Computed values

LDA gives tetragonal Cu1 O2 Sn1 [P4mm, no. 99] a formation energy of -1.09 eV per atom.
TPSS predicts that orthorhombic Ge1 Ni1 Pd1 Si1 [Pmn2₁, no. 31] has a density of states within about 0.2 eV of the Fermi level of 0.258 states/eV per atom.
MACE-MPA-0 (machine-learned potential) predicts that La6CdInC2 [P4/mmm] (+2.4% biaxial strain in the (110) plane) has an energy relative to the unstrained cell of 8.426 meV/atom and a mean in-plane stress, positive in tension of 1.990 GPa.
AM05 predicts that monoclinic Be1 Hg3 S6 Zn2 [Cm, no. 8] has a calculated smallest direct gap of 0.512 eV.
GLLB-SC gives a sheet of GeP (-1% biaxial strain in its plane) a calculated smallest direct gap of 2.782 eV.
PET-OMat-S (machine-learned potential) predicts that monoclinic C5 Nb3 Si3 [Cm, no. 8] has a shear modulus (Hill average) of 126.7 GPa and a Young's modulus (Hill average) of 316.4 GPa.
r²SCAN gives V5B2Si [I4/mcm] (-2% uniaxial strain along [110]) a mean transverse strain of 0.456 %.
PBEsol predicts that cubic zirconium diselenide [Fm-3m, no. 225] has a density of 6.010 g/cm³, a mean distance to the nearest neighbour of 2.817 Å, a lattice constant a of 6.506 Å and a mean distance from the Se site to its 4 nearest neighbours of 2.817 Å. Experimentally, ZrSe2 (hexagonal, P-3m1) has a density of 5.48 g/cm³.
PBE predicts that HfZr2GeO8 [I-4] (+0.5% biaxial strain in the (001) plane) has a calculated band gap of 4.21 eV.
PBE gives cubic BTO (+2.25% shear deformation between [001] and [110]) a mean distance to the nearest neighbour of 2.170 Å, a shortest distance from Ti to its first shell of neighbours of 2.008 Å and a longest distance from Ti to its first shell of neighbours of 2.008 Å.
GFN1-xTB (tight binding) predicts that trigonal C6 Si5 Sn1 [P3m1, no. 156] (-0.8% biaxial strain parallel to (0001)) has a hole mass (harmonic mean over directions) of 1.182 m_e, an energy relative to the unstrained cell of 2.341 meV/atom and a mean in-plane stress, positive in tension of -4.088 GPa.
PBE gives tetragonal B1 C2 Ge2 [I4/mmm, no. 139] a lowest optical phonon at the zone centre (negative if imaginary) of -302.1 cm⁻¹.
PET-OMat-S (machine-learned potential) gives cubic Li1 Mg1 Pt1 Sn1 [F-43m, no. 216] a bulk modulus of 84 GPa.
vdW-DF predicts that orthorhombic Al2 As1 Ga1 P2 [Imm2, no. 44] has a volume of 22.7 Å³ per atom.
SevenNet-0 (machine-learned potential) gives cubic Mn2 Se4 Zn1 [Fd-3m, no. 227] a volume of 21.8 Å³ per atom.
PBE+D3(BJ) gives monoclinic Mo4 S5 Te3 [Pm, no. 6] a volume of 19.8 Å³ per atom.
PBEsol gives tetragonal In1 N5 Sc2 Y2 [I4/mmm, no. 139] (-0.8% biaxial strain parallel to (001)) a calculated band gap of 0.15 eV.
PBE gives orthorhombic Fe1 Mn1 Ni1 Pt1 [Pmm2, no. 25] (+3% biaxial strain parallel to (010)) (remark: doubtful) a volume of 13.5 Å³ per atom.
RPBE gives BCT-zinc oxide an energy relative to the wurtzite structure of 14.71 meV/atom.
PBEsol predicts that tetragonal C1 N2 Nb2 W1 [I4mm, no. 107] has a formation energy of -0.64 eV per atom.
PBE+rVV10L predicts that monoclinic Ge2 N4 Si1 [P2₁/m, no. 11] (remark: doubtful: it includes the strain energy of another functional's geometry) has a formation energy of -0.46 eV per atom.
PBE predicts that monoclinic Al4 Ir1 Pt3 [Pm, no. 6] has a density of states within about 0.2 eV of the Fermi level of 0.349 states/eV per atom.
PBEsol predicts that CuAu-ordered GaInP₂ [P-4m2, no. 115] (+1.6% biaxial strain parallel to (001)) has a volume of 23.0 Å³ per atom.
optB88-vdW predicts that C15 CaNi₂ (1.5 GPa) has a volume of 15.1 Å³ per atom.